r²SCAN+U predicts that Gd4Mo4O11 in Pbam has a theoretical density of 7.65 g/cm3 and a ΔE vs. competing phases of 112 meV per atom.
r²SCAN predicts that ordered Mg₀.₅Zn₀.₅O in No. 156 has a clamped-ion permittivity ε∞ computed with the r2SCAN functional of 3.43.
rev-vdW-DF2 predicts that Ca2N in R-3m has a net spin moment of 0.00 μB per atom.
r²SCAN predicts that the (21-30) surface of Sc2GeN in P63/mmc has a vacuum work function of 2.90 eV.
r²SCAN+rVV10 gives VTeSe in No. 160 a sliding energy barrier of 2.39 meV Å⁻² and a sliding energy barrier (higher value if there are two interlayer gaps) of 2.39 meV Å⁻².
HSE06 predicts that YTa3O9 in P21/m has a calculated minimum direct energy gap of 5.09 eV and a calculated band gap in the presence of spin-orbit coupling of 4.89 eV.
r²SCAN gives half-Heusler MgNiSb in F-43m an E_form of the lowest-energy stoichiometric antisite pair of 2.07 eV.
r²SCAN predicts that Ba₄MgSi₂N₆ in No. 70 has an atomic volume of 17.6 Å³/atom.
r²SCAN gives Mg₁₅Hf₄₈GeN₁₆ in No. 42 an elastic shear modulus of 80 GPa and a Young's modulus (Y) of 197 GPa.
HSE06 predicts that TlSmW₂O₈ in No. 15 has a heat of formation of -2.38 eV/atom.
r²SCAN+U predicts that Sc2In4O9 in P-3c1 has a net spin moment of 0.00 μB per atom.
r²SCAN+rVV10 predicts that Pr₆P₅ in No. 12 (remark: 4f moments left out; the magnetic order is undecided) has a net spin moment of 0.09 μB per atom.